Simulation summary

Crystal  Space group  Case  Theory  Result  lab value
YRu2B2  Fddd, #70  -  DFT-PBE  ρ_calc 7.21 g/cc; crystal binding energy relative to isolated atoms 6.58 eV per atom; Fermi-level density of states 0.30 per eV per atom  -
Pb4OF6  P42/nmc, #137  -  DFT-r2SCAN  ρ_calc 7.62 g/cc; ΔE vs. competing phases 71 meV/atom; crystal binding energy relative to isolated atoms 4.02 eV per atom  -
Ni2Cu5Zn4  I4/mmm  -  DFT-r2SCAN  ρ_calc 8.86 g/cc; ΔE vs. competing phases 20 meV/atom; crystal binding energy relative to isolated atoms 3.27 eV per atom; Fermi-level density of states 0.33 per eV per atom  -
ScBe5  P6/mmm, #191  -  DFT-r2SCAN  ρ_calc 2.39 g/cc; ΔE vs. competing phases -36 meV/atom; crystal binding energy relative to isolated atoms 4.05 eV per atom; Fermi-level density of states 0.24 per eV per atom  density = 2.381 g/cm³ (X-ray density)
MgSiCl  P-3m1, #164  -  r2SCAN+rVV10  ρ_calc 2.03 g/cc; crystal binding energy relative to isolated atoms 3.59 eV per atom  -
Cu2Si2S5  C2, #5  -  r2SCAN+rVV10  ρ_calc 3.45 g/cc; ΔE vs. competing phases 29 meV/atom; crystal binding energy relative to isolated atoms 4.29 eV per atom  -
AcAlN2  P3121, #152  -  r2SCAN+rVV10  ρ_calc 7.53 g/cc; ΔE vs. competing phases -15 meV/atom; crystal binding energy relative to isolated atoms 5.86 eV per atom  -
ordered Cu3Ga0.5Al0.5  Pmm2, #25  -  DFT-r2SCAN  ρ_calc 8.20 g/cc; ΔE vs. competing phases 2 meV/atom; crystal binding energy relative to isolated atoms 3.88 eV per atom; Fermi-level density of states 0.30 per eV per atom  -
Ba3Pd2Tl  P-3m1, #164  -  DFT-r2SCAN  ρ_calc 7.22 g/cc; ΔE vs. competing phases 147 meV/atom; crystal binding energy relative to isolated atoms 3.16 eV per atom; Fermi-level density of states 0.89 per eV per atom  -
gamma-ZrH  -  -  r2SCAN+rVV10  ρ_calc 5.89 g/cc; ΔE vs. competing phases -13 meV/atom; crystal binding energy relative to isolated atoms 4.66 eV per atom; Fermi-level density of states 0.43 per eV per atom  -
K3SbSe4  Cmc21, #36  -  r2SCAN+rVV10  ρ_calc 3.67 g/cc; ΔE vs. competing phases -30 meV/atom; crystal binding energy relative to isolated atoms 3.07 eV per atom  -
IrPt3Al4H  R3  no spin  DFT-r2SCAN  ρ_calc 12.44 g/cc; crystal binding energy relative to isolated atoms 5.37 eV per atom; Fermi-level density of states 0.115 per eV per atom  -
Sm2Bi4O9  Ibam, #72  -  DFT (LDA)  ρ_calc 8.73 g/cc  -
ErNiSb2  P4/nmm, #129  -  DFT-r2SCAN  ρ_calc 8.97 g/cc; ΔE vs. competing phases 74 meV/atom; Fermi-level density of states 0.56 per eV per atom  -
Ca3YNi6  Amm2, #38  -  DFT-r2SCAN  ρ_calc 4.92 g/cc; ΔE vs. competing phases 74 meV/atom; crystal binding energy relative to isolated atoms 3.96 eV per atom; Fermi-level density of states 0.27 per eV per atom  -
RhSn2  I4/mcm, #140  -  DFT-r2SCAN  ρ_calc 9.56 g/cc; ΔE vs. competing phases 51 meV/atom; crystal binding energy relative to isolated atoms 4.34 eV per atom; Fermi-level density of states 0.39 per eV per atom  RhSn2 (CoGe2 type): density = 9.39 g/cm³ (low-temperature form)
PaAl4  Cmmm, #65  -  DFT-r2SCAN  ρ_calc 6.05 g/cc; crystal binding energy relative to isolated atoms 4.28 eV per atom; Fermi-level density of states 0.74 per eV per atom  -
CaNiO3  R-3  -  r2SCAN+U  ρ_calc 4.36 g/cc  -
SrBiO2I  Cmcm, #63  -  DFT-r2SCAN  ρ_calc 6.48 g/cc; ΔE vs. competing phases -95 meV/atom; crystal binding energy relative to isolated atoms 4.22 eV per atom  -
MgPtF6  R-3, #148  -  DFT-r2SCAN  ρ_calc 5.65 g/cc; crystal binding energy relative to isolated atoms 4.01 eV per atom  -
La2Rh5B4  Fmmm  -  DFT-r2SCAN  ρ_calc 8.85 g/cc; ΔE vs. competing phases -18 meV/atom; crystal binding energy relative to isolated atoms 6.20 eV per atom; Fermi-level density of states 0.34 per eV per atom  -
LaNiGeSi  Cmcm  -  DFT (LDA)  ρ_calc 7.02 g/cc; Fermi-level density of states 0.44 per eV per atom  -
Cs2GaF5  I4mm, #107  -  DFT-r2SCAN  ρ_calc 3.97 g/cc; crystal binding energy relative to isolated atoms 4.07 eV per atom  -
Cd4PCl5  C2/m  -  r2SCAN+rVV10  ρ_calc 4.64 g/cc; ΔE vs. competing phases 50 meV/atom; crystal binding energy relative to isolated atoms 2.60 eV per atom  -